DFT (PBEsol) run on Ti₂Co₅NiAl₄ in I4/mmm, +1% uniaxial strain along [001] finished: calculated band gap = 0.00 eV
HSE06+D3 run on C₂Cl₄N₃P in Cmcm finished: calculated band gap = 4.95 eV
PBE0 run on AgScSiSe₄ in I4̄ finished: calculated band gap = 3.16 eV
GW (G0W0@r2SCAN) run on HMnOCl in Cmc2₁ finished: calculated band gap = 4.89 eV
HSE06 hybrid DFT run on Pb₂GeI₆ in R3̄m finished: calculated band gap = 2.41 eV
r2SCAN meta-GGA run on ZnSc₂O in R3̄m, on the lattice of MgSc2O finished: calculated band gap = 0.00 eV
DFT (PBEsol) run on Ge₆Se₅Te in C2/m, -3% biaxial strain in the (010) plane finished: calculated band gap = 0.00 eV
M11 run on ZnHgSSe in P3m1 finished: calculated band gap = 5.57 eV
HSE06 hybrid DFT run on La₂AgAs₂O in C2/m, on the lattice of La2AgP2O finished: calculated band gap = 0.58 eV
DFT (PBEsol) run on ε-cobalt in P4₁32, -4.5% biaxial strain in the (110) plane, other dimensions held finished: calculated band gap = 0.00 eV [measured: unstrained Co (phase not stated): band gap 0 eV (a metal, no gap)]
HSE06 hybrid DFT run on Cd₂SnZn₂Te₅ in Cm (remark: doubtful: the cells may differ in a second way, such as a distortion that only some of them made, so their differences needn't come from the stated change) finished: calculated band gap = 1.40 eV
HSE06 hybrid DFT run on Tl2AsBi in I-42d, +2.4% biaxial strain in the (110) plane finished: calculated band gap = 0.00 eV
evGW0@r2SCAN run on CsAuSe₂ in P4/mbm, at 0.5 GPa finished: calculated band gap = 2.32 eV
r2SCAN meta-GGA run on wurtzite-stannite CZTS finished: calculated band gap = 0.42 eV
r2SCAN meta-GGA run on Al₃CoNi in P3m1, on the lattice of Al3NiPt finished: calculated band gap = 0.00 eV
rVV10 run on C₂₂H₃₂Se₄ in P1̄, on the lattice of C22H32S4 finished: calculated band gap = 1.21 eV
HSE06 hybrid DFT run on SnGe₅ in P2₁/m, +1.5% biaxial strain in the (001) plane, other dimensions held finished: calculated band gap = 0.00 eV
HSE12 run on FeCo₃Pd in P1̄, P-1 order with 75% unlike pairs finished: calculated band gap = 0.00 eV
r2SCAN meta-GGA run on HfNiAl in P-62m, -3.6% uniaxial strain along [1-100], other dimensions held finished: calculated band gap = 0.00 eV
B3LYP run on KAsS₃ in Immm finished: calculated band gap = 2.56 eV
HISS run on La₄Zn₄Mg₃In in Pm finished: calculated band gap = 0.00 eV
r2SCAN+rVV10 run on sulfur dioxide in P4₂/mnm finished: calculated band gap = 0.00 eV
HSE06+D3(BJ) run on C3H20N4O10 in Fmm2, at 4 GPa finished: calculated band gap = 7.18 eV
r2SCAN meta-GGA run on In₄AlP₃Sb₂ in I4̄m2 finished: calculated band gap = 0.62 eV
SCAN run on BeSrCaFeO6 in F-43m finished: calculated band gap = 0.00 eV
SCAN run on VPd₂Au in P4/mmm finished: calculated band gap = 0.00 eV
HSE06+D3(BJ) run on Ti2WS4Se2 in Cm finished: calculated band gap = 0.00 eV
LC-ωPBE run on Mg₂GeSe₄ in Fd3̄m, +1.5% biaxial strain in the (001) plane, other dimensions held finished: calculated band gap = 4.98 eV [measured: unstrained Mg2GeSe4 (orthorhombic, Pnma): band gap 2.02 eV (single crystal)]
TPSS run on TaRu in P4/mmm, +1% biaxial strain in the (100) plane finished: calculated band gap = 0.00 eV
HSE06 hybrid DFT run on InB₇P₆As₂ in P3m1 finished: calculated band gap = 0.00 eV
PBEsol+SOC run on AuGaO2 in P63/mmc finished: calculated band gap = 0.00 eV
r2SCAN0 run on C22H14N2 in P21/c, at 1 GPa finished: calculated band gap = 3.60 eV